formula; theory; remark; reaction energy (each species adsorbed separately) [eV]
reaction Ru(CH3)Cp(CO)2* → RuCp(CO)2* + CH3* on Ru(0001); r2SCAN+rVV10//rev-vdW-DF2; this method puts whole depositions too far uphill; -1.36